With DFT (PBEsol), we obtain for a neutral Te vacancy defect (site 5 of 6) in MgHg2Zn3Te6 in P3m1 (48-atom simulation cell, with respect to the elemental phases) a formation enthalpy of 1.81 eV. With r2SCAN+D4, we obtain for CdZn2STe2 in C222 a calculated largest eigenvalue gap in the neighborhood of the Fermi level of 0.317 eV and a calculated energy gap between occupied and unoccupied states of 0.317 eV. With r2SCAN meta-GGA, we obtain for LiZnCdGaSe4 in I-4 a B0 of 48 GPa. With HSE06 hybrid DFT, we obtain for a (110) film of Ca4Al2N (about 8 Å thick (on the ordered crystal's own axes), with Mg for the outermost Ca) a N(E) within ~0.2 eV of EF of 0.355 states/eV per atom. Calculations on a substitutional Hg impurity at the Au site in fischesserite Ag3AuSe2 (1 out of 4) with r2SCAN meta-GGA (remark: doubtful) yield a substitution energy of 0.76 eV. Calculations on Mg3PdCu in Cmcm with PET-OMat-S (machine-learned potential) yield a B0 of 61 GPa. Calculations on Ta2MnRu in P4/mmm with HSE06 hybrid DFT (remark: doubtful: it includes the strain energy of another functional's geometry) yield a formation energy per atom of -0.09 eV per atom. Calculations on BaCuAgO2 in C2/c with DFT-LDA (remark: doubtful: it includes the strain energy of another functional's geometry) yield a BaCu2O2–BaAg2O2 mixing energy (I41/amd endmembers as reference) of -10.44 meV atom⁻¹. Calculations on Pd substituting for Co in CoNiSi4 in Pmmn (1 in 4) with r2SCAN meta-GGA yield a N(E) within ~0.4 eV of EF of 0.155 states/eV per atom. With DFT (PBEsol), we obtain for ordered PdGe0.5Si0.5 in P4mm a calculated electronic band gap of 0.00 eV. With BEEF-vdW, we obtain for Ge4Sb4S5Te5 in Cm a formation energy per atom of -0.14 eV per atom. With rev-vdW-DF2, we obtain for Ge4TeS3Se4 in P1 a formation energy per atom of -0.24 eV per atom.